First-principles data

crystal; symmetry; case; theory; result
Cu3ZnAl2; Imma; (001) surface, 18.8 Å film; DFT-PBEsol; density of states within about 0.2 eV of the Fermi level 0.221 states/eV per atom
Y5SiSe4 (100); I4/m; film 18.1 angstroms in thickness; DFT-r2SCAN; density of states within about 0.2 eV of the Fermi level 0.379 states/eV per atom
Mg2ScZn (100); I4/mmm; film 4.5 angstroms in thickness; DFT (LDA); density of states within about 0.2 eV of the Fermi level 0.685 states/eV per atom
Y4N3; R-3m; (11-20) surface, 8.6 Å film; DFT-HSE06; density of states within about 0.2 eV of the Fermi level 0.521 states/eV per atom
Co3Ga; -; (100)-oriented film, roughly 7 Å in thickness, outermost Ga sites occupied by In; DFT-r2SCAN; "density of states within about 0.2 eV of the Fermi level 0.647 states/eV per atom; spin polarisation near the Fermi level -45.92 %; largest spin moment on one atom 1.933 μB"
La2FeCoCGe2 (010); Cm; film 10.1 angstroms in thickness; DFT-HSE06; density of states within about 0.2 eV of the Fermi level 0.401 states/eV per atom
Ba2PdGe (11-20); R3m; film 9.0 angstroms in thickness; DFT-PBEsol; density of states within about 0.2 eV of the Fermi level 0.845 states/eV per atom
LaYNiCu; Amm2; (010) surface, 11.3 Å film; r2SCAN+rVV10; density of states within about 0.2 eV of the Fermi level 0.783 states/eV per atom